Formula, Symmetry, Method, Formation energy from the elements [eV atom⁻¹], observed
Tb2Ni2Zn, Immm, r2SCAN, -0.46, -
AgO₃₂Sr₂₃Zr₄, "Cmmm, #65", PBE0, -2.89, -
AlHf₂O₈Ta, "P2, #3", r2SCAN, -3.46, -
perovskite GdO₃Ti, -, HSE06, -3.37, -
GdAg12Cd11Ga12AsTe35, Cm, r2SCAN+rVV10, -0.37, -
Bi₂Zr, "Pnma, #62", r2SCAN, -0.32, -
Mg2CdSb2, Ibca, r2SCANh, -0.39, -
O₆Ra₄Ru, "I4/mmm, #139", r2SCAN, -2.29, -
SrBON, P21/c, r2SCAN, -2.18, -
vanadium pentoxide (V₂O₅), "Pnma, #62", r2SCAN+U+rVV10, -2.24, V2O5 (Pmmn): formation enthalpy = -373 kcal/mol (298 K)
BaMgO₂, "P3₁21, #152", r2SCAN+rVV10, -2.86, -
O₁₅Ta₂V₄, "P4/n, #85", r2SCAN, -2.67, -
AuIn7Ga24O48, P1, HSE06, -1.80, -
BrPS₂Zn₄, "I4̄, #82", HSE06, -0.76, -
Mo₄S₁₀Se₇Te₃Ti₃Zr₃, "P1, #1", r2SCAN+rVV10, -1.20, -
ReRh, "Pmma, #51", r2SCAN, -0.18, -